{"compound": "p(2×2)-O/Ir(111) (0.25 ML, fcc hollow)", "system": "surface O atom (bonded to 3 Ir, and to Zr of the adsorbate; 0.1 Å above the adsorbate-free surface's top heavy atom) beside intact adsorbed ZrCl4, adsorbed at an areal density of 0.98/nm²", "method": "r2SCAN ΔSCF on r2SCAN+rVV10 geometries", "remark": "its lab check passed, but had no case like this", "O 1s XPS peak position on a Fermi-referenced binding-energy scale calibrated with one measured line [eV]": 530.43}